{"compound": "ferroelectric orthorhombic HfO₂", "system": "vacancy-fluorine pair (VO–FO), charge 0, spin 1/2, on the O site with 3 Hf at a mean 2.10 Å and the O site with 4 Hf at a mean 2.18 Å, about C1 symmetry, nucleus: Hf with 6 O at 2.09 to 2.23 Å, 3.33 Å from the atom with the most spin", "method": "PBEsol on HSE06 geometries", "remark": "hardly checked against measurements for such a metal; the electron may be partly the host's own; the orbital term is left out, and may be large; the isotropic part lacks core polarization", "A_iso(¹⁷⁷Hf) [MHz]": -7.09, "dipolar ¹⁷⁷Hf hyperfine coupling constant T (A∥ = a_iso + 2T) [MHz]": 4.85}